Computed values

With DFT (r2SCAN), we obtain for Ba8MgZn2 (space group C2/m, #12) a density ρ of 4.02 g/cm3.

With DFT (r2SCAN), we obtain for MnNi6Al5 (space group Cmmm, #65) a mean atomic volume of 12 A^3/atom.

Calculations on Ba3Ge2Bi3 (space group C2/m) with r2SCAN+rVV10 yield a g(E_F) of 0.40 per eV per atom.

Calculations on Sc3ZrSn2N2 (space group P3m1, #156) with DFT (r2SCAN) yield a mean net atomic charge of Sc from Bader analysis of 1.59 e, a mean net atomic charge of Zr from Bader analysis of 1.45 e, a mean net atomic charge of Sn from Bader analysis of -1.09 e and a mean net atomic charge of N from Bader analysis of -2.02 e.